{"formula": "Ti2Co3Si", "sg": "P63/mmc", "xc": "hybrid DFT (HSE06)", "average DOS within approximately ±0.4 eV of the Fermi level [states/eV per atom]": 0.587}
{"formula": "Cu8Pt3", "sg": "C2/m", "case": "Cu(Pt)^{0} center (next to 11 Cu and 1 Pt), periodic cell with 33 atoms", "xc": "HSEsol", "remark": "doubtful: the k-mesh, or the interpolation on it, may be too coarse", "average DOS within approximately ±0.4 eV of the Fermi level [states/eV per atom]": 0.221}
{"formula": "Ir4Y2GeSi3", "sg": "P-4m2", "case": "B(i)^{0} center, periodic cell with 30 atoms", "xc": "DFT (PBEsol)", "average DOS within approximately ±0.4 eV of the Fermi level [states/eV per atom]": 0.402}
{"formula": "Mg3Pt12Bi", "sg": "P4/mmm", "case": "Ag substituting for Pt (site 3 of 5), 1 in 24", "xc": "DFT (r2SCAN)", "average DOS within approximately ±0.4 eV of the Fermi level [states/eV per atom]": 0.601}
{"formula": "WB", "sg": "C2/c", "case": "Ir(W) center, site fraction 1/14", "xc": "rev-vdW-DF2", "average DOS within approximately ±0.4 eV of the Fermi level [states/eV per atom]": 0.389}
{"formula": "Bi2SnPd6", "sg": "Cm", "xc": "HSE03", "average DOS within approximately ±0.4 eV of the Fermi level [states/eV per atom]": 0.289}
{"formula": "MoNb2TaS8", "sg": "Cm", "xc": "mTASK", "average DOS within approximately ±0.4 eV of the Fermi level [states/eV per atom]": 0.475}
{"formula": "BaMnGa2Ge", "sg": "P2/m", "case": "In substituting for Ge, 1 in 6", "xc": "DFT (PBEsol)", "average DOS within approximately ±0.4 eV of the Fermi level [states/eV per atom]": 0.383}